Simulation summary

| formula | space group | functional | formation energy per atom [eV atom⁻¹] |
|---|---|---|---|
| RbFeO(SO4) | P2_1, no. 4 | HSE06 | -1.75 |
| Y2Mg7S10 | C2/m, no. 12 | HSE06 | -1.77 |